We ran r2SCAN meta-GGA on sodium aluminum telluride (NaAlTe2) (#164) and found that its mean atomic volume is 27.0 Å3/atom. When scandium copper germanide (Sc2CuGe3) (#187) is calculated with N12, the mean atomic volume is 16.5 Å3/atom.